DFT results

Task: estimate the DFT-LDA result for rhombohedral BaSrZn2 (R3m, #160).
Answer: density of states within about 0.2 eV of the Fermi energy 0.853 states/eV per atom and average band velocity magnitude at EF 2.719 10⁵ m/s

Task: estimate the rVV10 result for rhombohedral S (R-3m, #166).
Answer: density of states within about 0.2 eV of the Fermi energy 1.140 states/eV per atom and average band velocity magnitude at EF 3.341 10⁵ m/s

Q: What does r²SCAN+SOC give for Heusler Ni2CuSn (-3% biaxial strain in the (111) plane)?
A: The density of states within about 0.2 eV of the Fermi energy is 0.497 states/eV per atom, the average band velocity magnitude at EF is 6.592 10⁵ m/s, the strain-induced change in total energy is 24.68 meV/atom and the mean biaxial stress (tension positive) is -10.38 GPa.

Task: estimate the DFT (PBEsol) result for tetragonal UAu2Ge2 (I4/mmm, #139) (remark: not the ground state).
Answer: density of states within about 0.2 eV of the Fermi energy 1.666 states/eV per atom, spin polarisation near the Fermi level 80.61 % and largest on-site spin moment 2.374 μB